First-principles data

1. bare Cu(111) vs. a-HfO2 (6.7 OH/nm²), initial uptake of bis(cyclopentadienyl)dimethylhafnium after the inhibitor bis(dimethylamino)dimethylsilane (100 Pa; a layer with a one-molecule gap in each cell wherever it stays), precursor at 10 Pa: transition-state theory on optB88-vdW//r2SCAN+rVV10 (no better than guessing on published processes) (remark: r2SCAN+rVV10 missed its lab check on sticking probabilities; first steps on ideal surfaces, not a film's selectivity; one patch of a glass that a learned potential made; the limits are for a further step that takes 1 s or no time; this approach missed its lab check on selectivity; uptake on Cu(111) may be too high; uptake on HfO2 is rough) lower limit of log_10[R_uptake(Cu(111))/R_uptake(HfO2)] at 150 °C -11.8, lower limit of log_10[R_uptake(Cu(111))/R_uptake(HfO2)] at 250 °C -6.2, lower limit of log_10[R_uptake(Cu(111))/R_uptake(HfO2)] at 350 °C -5.0, upper bound for the uptake rate on Cu(111) relative to that on HfO2, as log10, at 150 °C -1.9, upper bound for the uptake rate on Cu(111) relative to that on HfO2, as log10, at 250 °C -1.3, upper bound for the uptake rate on Cu(111) relative to that on HfO2, as log10, at 350 °C -0.9